Calculated properties

Crystal & Space group & System & Method & Result & experimental value \\
\hline
Cs2Pb2TeSe2 & #12 & - & r2SCAN+rVV10 & volume 38.5 Å³ per atom & - \\
SrAl4O7 & #15 & - & r2SCAN shifted to the HSE06 gap & refractive index at 589 nm (at 23° from a) 1.60; refractive index at 589 nm (along b) 1.61; refractive index at 589 nm (at 39° from c) 1.62 & refractive index = 1.64 (at 589 nm, greatest principal value) \\
SrF & #70 & - & r2SCAN & interband ε2 (0.5 eV) 27; interband ε2 (0.75 eV) 22; interband ε2 (1 eV) 17; interband ε2 (1.25 eV) 9.0; interband ε2 (1.5 eV) 6.6; interband ε2 (2 eV) 2.0 & - \\
GdYRu2Si4 & #6 & - & r2SCAN & nearest neighbours (Ru–Si) 2.33 Å; nearest neighbours (Y–Si) 2.94 Å; nearest neighbours (Gd–Si) 2.95 Å & - \\
Tl3In2Br5 & #12 & - & r2SCAN with spin–orbit coupling & valence spin splitting 0.00 meV; valence spin splitting coefficient α 0.00 eV Å; conduction spin splitting 0.00 meV; conduction spin splitting coefficient α 0.00 eV Å & - \\
NaHS3 & P21 & - & r2SCAN & volume 19.7 Å³ per atom & - \\
Cr3O4 & #141 & - & r2SCAN+U & hole mass (in the ab plane) 2.5 m_e; hole mass (along c) 4.7 m_e & - \\
BaIrZnAl2 & #123 & - & r2SCAN & electrons per atom (filled shells, Al 3p) 2.4; band centre from the Fermi level (filled shells, Al 3p) -3.11 eV & - \\
CrCoPt2 & #123 & - & r2SCAN & reflectance (450 nm) 63 %; reflectance (550 nm) 64 %; reflectance (633 nm) 66 %; reflectance (650 nm) 66 % & - \\
Sr2Pt4Zn3Ga & #115 & - & r2SCAN & elastic constant (C11) 140 GPa; elastic constant (C12) 60.1 GPa; elastic constant (C13) 95.5 GPa; elastic constant (C33) 146 GPa; elastic constant (C44) 32.2 GPa; elastic constant (C66) 18.1 GPa & - \\
Pb5ZnGa6S15 & #40 & - & r2SCAN with spin–orbit coupling & valence spin splitting 1 meV; conduction spin splitting 160 meV & - \\
quadruple perovskite YMn3Al4O12 & - & - & r2SCAN+U & bulk modulus 229 GPa & - \\
Ba2MnGaS5 & #36 & - & r2SCAN+rVV10 & mean spins with what they induce (Mn) 4 μB & - \\
NaCdSbTe3 & #11 & - & r2SCAN+rVV10 & band centre from the valence band top (filled shells, Te 5s) -10.59 eV; electrons per atom (filled shells, Te 5p) 4.7; band centre from the valence band top (filled shells, Te 5p) -1.98 eV & - \\
ZnMnSnF6 & #163 & 119Sn Mössbauer spectroscopy & r2SCAN & isomer shift against CaSnO3 or SnO2 (Sn) 4.58 mm/s; quadrupole splitting (Sn) 0.06 mm/s; field gradient Vzz (Sn) -0.69 ×10²¹ V/m²; field gradient's asymmetry (Sn) 0.00 & - \\
MnNi4In & F-43m & - & r2SCAN & colour CIELAB (L*) 81; colour CIELAB (a*) 0.00; colour CIELAB (b*) 2; colour CIELAB (C*) 2 & - \\